At the DFT-r2SCAN level, a complex of a substitutional calcium impurity at the aluminum site and an aluminum-site vacancy in AlN (remark: Ca_Al–v_Al can rearrange into a lower defect; v_Al can rearrange into a lower defect) shows a binding energy (positive if they attract) (Ca_Al(-1) + v_Al(-1) → Ca_Al–v_Al(-2)) of -0.10 eV and a binding energy (positive if they attract) (Ca_Al(-1) + v_Al(-2) → Ca_Al–v_Al(-3)) of -0.34 eV.